Q: What does r2SCAN + Boltzmann transport with a constant mean free path give for BaRu3Sn6 [Cmcm] (DFT-r2SCAN optimised structure, c_0 < a_0 < b_0) (remark: this method missed its lab check; so anisotropic that a polycrystal's value can lie far from the mean)?
A: The apparent carrier concentration from the magnitude of the mean Hall coefficient at 295 K is 0.904 ×10²² cm⁻³ and the Hall mobility per nanometre of carrier mean free path (T = 295 K) is 1.90 cm²/(V s).

Q: What does LC-ωPBE-D3(BJ)/SMD//B3LYP-D4 give for the wet-etch reaction in which aqueous HF2⁻ breaks the Si-Si bond of silicon modeled as a SiH2(OH)-SiH(SiH3)2 cluster (extra explicit waters: 3, etchant: 1 M, mechanism: associative) (remark: this method missed its lab check)?
A: The relative Gibbs energy of the pre-reactive complex (25 °C, separated reactants as zero) is 22.0 kJ mol⁻¹, the Gibbs free energy of the first transition state (Si-F bond formation) relative to the separated reactants at 25 °C is 57.5 kJ mol⁻¹, the ΔG for forming the first intermediate, an adduct, from the separate reactants at 25 °C is 33.6 kJ mol⁻¹, the free energy of the second transition state (Si–Si bond breaking) with respect to the isolated reactants at 25 °C is 66.4 kJ mol⁻¹, the second-intermediate free energy referenced to the free reactants (bond broken, entering group bonded to the centre, 25 °C) is 57.2 kJ mol⁻¹ and the G_rel of the 3rd TS (H transfer, T = 25 °C, zero at separated reactants) is 57.8 kJ mol⁻¹.

Q: What does r2SCAN with spin–orbit coupling + Boltzmann transport with a constant mean free path give for CaPdIn4 [Cmcm] (relaxed using the r2SCAN functional, a the shortest axis and b the longest) (remark: not checked against measurements)?
A: The relative resistivity change in a transverse magnetic field (orbital effect, averaged over three axes, B times mean free path of 100 T nm) is 3.8 %, the relative resistivity change in a transverse magnetic field (orbital effect, averaged over three axes, B times mean free path of 1000 T nm) is 80 %, the relative resistivity change from orbital motion in a longitudinal magnetic field, averaged over three axes at Bℓ = 100 T nm is 1.1 % and the relative resistivity change from orbital motion in a longitudinal magnetic field, averaged over three axes at Bℓ = 1000 T nm is 17 %.

Q: What does optB88-vdW//rev-vdW-DF2 give for the elementary step cyclo[C(CCH2)CHCHCHCH]* ⟶ cyclo[C(CCH2)CCHCHCH]* + H* on the Ru/Si-terminated (110) facet of RuSi in the CsCl structure (remark: the same calculation in rev-vdW-DF2 missed its lab check; the barrier may be too low, as DFT didn't follow the whole path)?
A: The E_a from the adsorbed reactant is 0.91 eV and the apparent activation barrier, referenced to the gas-phase reactant is -1.44 eV.

Task: estimate the HSE06-D3(BJ)//r2SCAN+rVV10 with a CCSD(T) cluster correction result for the etch step (*Si)SiH2Cl + H(g) → *Si• + SiH3Cl(g) (H• breaking the last Si-Si back bond) on mono-H-terminated Si(111), one H per top-layer Si (cell area 1.15 nm²) (remark: this method missed its lab check on barriers; no saddle was found; semilocal DFT tends to lower or remove radicals' barriers).
Answer: largest cumulative energy rise from any state to a later one on the reaction and desorption pathway 0.31 eV

Task: estimate the B2GP-PLYP-D3(BJ)//ωB97X-D3(BJ) result for the gas-phase dissociative ionization e⁻ + n-C3F7I → n-C3F7 + I⁺ + 2 e⁻ (parent molecule: heptafluoro-1-iodopropane) (remark: this method's mean absolute error is over its lab check's limit).
Answer: thermodynamic energy threshold E_thr at 0 K 12.37 eV

Task: estimate the a mean-field microkinetic model on optB88-vdW//rev-vdW-DF2 (worse than guessing on published processes) result for thermal ALD of Ru on Ru(10-15) from RuCp2, then HCOOH (doses: 10 Pa for 2 s then 100 Pa for 10 s, with 5 s purges) (remark: this model missed its lab check; every site acts as a step edge in the model; the precursor already loosens a ligand as it lands; the model has no sink for the precursor's carbon, so any that stays limits growth; self-limited growth).
Answer: net growth per cycle of ruthenium at a deposition temperature of 300 °C 1.4 atoms/nm² and net growth per cycle of ruthenium at a deposition temperature of 400 °C 2.5 atoms/nm²

Q: What does r2SCAN meta-GGA give for an O atom (bonded to 2 Ga and 2 Zn; to 2 Ga and 1 Zn without the defect; 3.63 Å from the defect) at interstitial H (charge -1; as a hydroxyl; nearest metals Zn at 2.3 Å, In at 2.4 Å, Zn at 2.4 Å, Zn at 2.5 Å and Zn at 2.8 Å) in InGaZnO4 (amorphous) (remark: not checked against measurements; a learned potential made the glass; it may ionize in a larger cell; metals trap two of the electrons, and in HSE06 such forms are almost never as stable as charge +1; includes a lasting rearrangement of the glass; without the cell's charged background, about 0.2 eV higher per unit of positive charge; with the core hole its sign may differ)?
A: The initial-state O 1s binding energy relative to the average for oxygen in the defect-free film is 0.10 eV and the initial-state chemical shift of the O 1s XPS binding energy from the same atom's defect-free value is 0.05 eV.